Computed values

BEEF-vdW + harmonic transition-state theory on rescaled rev-vdW-DF2 geometries and vibrations run on near-surface outward diffusion of atomic P in the Si-terminated TaSi2(10-12) slab, 1.0 P atoms/nm², from its most stable site up to 2.15 Å deep to that on the surface (remark: not checked against measurements; a host atom moved far off its site; metastable, as a structure with a displaced host atom lies over 1 eV lower; rough, as the saddle is mainly a motion of other atoms) finished: lg(k/s⁻¹) at 200 °C = 9.9, lg(k/s⁻¹) at 300 °C = 10.4, lg(k/s⁻¹) at 400 °C = 10.8
BEEF-vdW + harmonic transition-state theory on rescaled rev-vdW-DF2 geometries and vibrations run on O diffusion into the Ru(0001) surface, the most weakly bound atom of an adsorbed layer of 15.7 O atoms/nm² (9 per cell), with the others left on the surface, from its most stable site on the surface to that up to 2.15 Å deep (remark: not checked against measurements) finished: lg(k/s⁻¹) at 200 °C = -36.4, lg(k/s⁻¹) at 300 °C = -27.8, lg(k/s⁻¹) at 400 °C = -21.7
transition-state theory on r2SCAN+rVV10 run on amorphous SiC:H dielectric whose H atomic fraction is 42% (represented by Si40C44H60), reaction Si-C + CH3OH → Si-OCH3 + H-C of one molecule with one Si-C bond, at one 1.89 Å bond picked for a low product, with the attacked Si bonded to 4 C, and the leaving C to 1 H and 3 Si at angles of 84°, 113° and 116° to the bond (remark: not checked against measurements; the glass is a bond-switching model; may be several orders of magnitude too high; no tunnelling or back reaction) finished: log10(k/s⁻¹) at 25 °C, with the molecule already next to the bond = -16.1, common logarithm of the rate per bond in s⁻¹ at sorption equilibrium with 1 bar of gas at 25 °C = -25.9
BEEF-vdW + harmonic transition-state theory on rescaled rev-vdW-DF2 geometries and vibrations run on N penetration into CoSi(100) (Co/Si termination), 1.3 N atoms/nm², from its most stable site up to 2.15 Å deep to that 2.15 to 4.3 Å deep (remark: not checked against measurements; a lower route may have been missed) finished: lg(k/s⁻¹) at 200 °C = -4.5, lg(k/s⁻¹) at 300 °C = -1.4, lg(k/s⁻¹) at 400 °C = 0.8
r2SCAN+rVV10 + harmonic transition-state theory on rescaled rev-vdW-DF2 geometries and vibrations run on F in-diffusion at the Ru/Si-terminated CsCl-type RuSi(110) surface, 1.4 F atoms/nm², from its most stable site up to 2.15 Å deep to that 2.15 to 4.3 Å deep (remark: not checked against measurements; the shallow and deep sites lie at nearly one depth; a host atom moved far off its site; metastable, as a structure with a displaced host atom lies lower; rough, as the saddle is mainly a motion of other atoms) finished: lg(k/s⁻¹) at 200 °C = 12.3, lg(k/s⁻¹) at 300 °C = 12.4, lg(k/s⁻¹) at 400 °C = 12.5
BEEF-vdW + harmonic transition-state theory on rescaled rev-vdW-DF2 geometries and vibrations run on Cl penetration into hexagonal MoSi2 through its Si-terminated (10-11) surface, 1.4 Cl atoms/nm², from its most stable site on the surface to that up to 2.15 Å deep (remark: not checked against measurements; a lower route may have been missed; the saddle leads to a state with a displaced host atom) finished: lg(k/s⁻¹) at 200 °C = -74.0, lg(k/s⁻¹) at 300 °C = -59.0, lg(k/s⁻¹) at 400 °C = -48.4
r2SCAN+rVV10 + harmonic transition-state theory on rescaled rev-vdW-DF2 geometries and vibrations run on S penetration into CoAl(110) (Al/Co termination), 1.5 S atoms/nm², from its most stable site on the surface to that 2.15 to 4.3 Å deep (remark: not checked against measurements; the slab may have a lower magnetic state; the saddle leads to a state with a displaced host atom) finished: lg(k/s⁻¹) at 200 °C = -81.2, lg(k/s⁻¹) at 300 °C = -64.9, lg(k/s⁻¹) at 400 °C = -53.5
transition-state theory on r2SCAN+rVV10 run on amorphous H12Si108 (a-Si:H, 10 at.% H), reaction Si-Si + HCl → Si-Cl + H-Si of one molecule with one Si-Si bond, at one 2.33 Å bond picked for a low transition state, with the attacked Si bonded to 4 Si, and the leaving Si to 4 Si at angles of 89°, 111° and 134° to the bond (remark: not checked against measurements; a learned potential made the glass; other bonds change too; may be several orders of magnitude too high; no tunnelling or back reaction) finished: log10(k/s⁻¹) at 25 °C, with the molecule already next to the bond = 3.1
RPBE + harmonic transition-state theory on rescaled rev-vdW-DF2 geometries and vibrations run on near-surface outward diffusion of atomic P in the Si-terminated IrSi(011) slab, axes b < a < c, 1.3 P atoms/nm², from its most stable site up to 2.15 Å deep to that on the surface (remark: not checked against measurements; a host atom moved far off its site; metastable, as a structure with a displaced host atom lies over 1 eV lower; a lower route may have been missed; the saddle leads to a state with a displaced host atom) finished: lg(k/s⁻¹) at 200 °C = 11.3, lg(k/s⁻¹) at 300 °C = 11.6, lg(k/s⁻¹) at 400 °C = 11.8
transition-state theory on r2SCAN+rVV10 run on Zn2SiO4 in the amorphous state, reaction Si-O + NH3 → Si-NH2 + H-O of one molecule with one Si-O bond, at one 1.64 Å bond picked as typical, with the attacked Si bonded to 4 O, and the leaving O to 1 Si and 2 Zn at angles of 121° and 125° to the bond (remark: not checked against measurements; a learned potential made the glass; other bonds change too; the search is unsure in glasses with a metal; the highest of 2 saddles; includes the molecule's move from another atom, where it may react more easily; rough, as the saddle's unstable mode wasn't resolved; a higher saddle may lie on the way; no tunnelling or back reaction) finished: log10(k/s⁻¹) at 400 °C, with the molecule already next to the bond = 3.6, log10(k/s⁻¹) at 900 °C, with the molecule already next to the bond = 7.7
transition-state theory on r2SCAN+rVV10 run on Ga2O3 in the amorphous state, reaction Ga-O + NH3 → Ga-NH2 + H-O of one molecule with one Ga-O bond, at one 1.84 Å bond picked as typical, with the attacked Ga bonded to 4 O, and the leaving O to 3 Ga at angles of 114° and 114° to the bond (remark: not checked against measurements; a learned potential made the glass; other bonds change too; may be several orders of magnitude too high; the search is unsure in glasses with a metal; includes the molecule's move from another atom, where it may react more easily; the attacked bond doesn't fully break; no tunnelling or back reaction) finished: log10(k/s⁻¹) at 25 °C, with the molecule already next to the bond = -21.9
RPBE + harmonic transition-state theory on rescaled rev-vdW-DF2 geometries and vibrations run on B out-diffusion at the Al/Ru-terminated RuAl(110) surface, 1.3 B atoms/nm², from its most stable site up to 2.15 Å deep to that on the surface (remark: not checked against measurements) finished: lg(k/s⁻¹) at 200 °C = 9.9, lg(k/s⁻¹) at 300 °C = 10.5, lg(k/s⁻¹) at 400 °C = 10.9
BEEF-vdW + harmonic transition-state theory on rescaled rev-vdW-DF2 geometries and vibrations run on out-diffusion of sulfur at the (110) face of niobium, 1.6 S atoms/nm², from its most stable site 2.15 to 4.3 Å deep to that up to 2.15 Å deep (remark: not checked against measurements) finished: lg(k/s⁻¹) at 200 °C = -4.0, lg(k/s⁻¹) at 300 °C = -1.0, lg(k/s⁻¹) at 400 °C = 1.1
BEEF-vdW + harmonic transition-state theory on rescaled rev-vdW-DF2 geometries and vibrations run on H out-diffusion at the Si/Ti-terminated TiSi(210) surface, axes b < c < a, 1.0 H atoms/nm², from its most stable site up to 2.15 Å deep to that on the surface, no tunneling (remark: not checked against measurements) finished: lg(k/s⁻¹) at 200 °C = 8.8, lg(k/s⁻¹) at 300 °C = 9.6, lg(k/s⁻¹) at 400 °C = 10.1
transition-state theory on r2SCAN+rVV10 run on Si-rich a-SiN:H with 13 at.% H (Si52N56H16 model), reaction Si-H + HCl → Si-Cl + H2 of one molecule with one Si-H bond, at one 1.48 Å bond picked for a low transition state, with the attacked Si bonded to 1 H and 3 N, and the leaving H to 1 Si (remark: not checked against measurements; the glass is a bond-switching model; may be several orders of magnitude too high; no tunnelling or back reaction) finished: log10(k/s⁻¹) at 25 °C, with the molecule already next to the bond = -6.1, common logarithm of the rate per bond in s⁻¹ at sorption equilibrium with 1 bar of gas at 25 °C = -7.5
transition-state theory on r2SCAN+rVV10 run on ZrSiO4 in the amorphous state, reaction Si-O + NH3 → Si-NH2 + H-O of one molecule with one Si-O bond, at one 1.68 Å bond picked as typical, with the attacked Si bonded to 4 O, and the leaving O to 2 Si and 1 Zr at angles of 87° and 123° to the bond (remark: not checked against measurements; a learned potential made the glass; other bonds change too; the search is unsure in glasses with a metal; the highest of 3 saddles; includes the molecule's move from another atom, where it may react more easily; rough, as the saddle's unstable mode wasn't resolved; a higher saddle may lie on the way; no tunnelling or back reaction) finished: log10(k/s⁻¹) at 400 °C, with the molecule already next to the bond = -5.7, log10(k/s⁻¹) at 900 °C, with the molecule already next to the bond = 2.1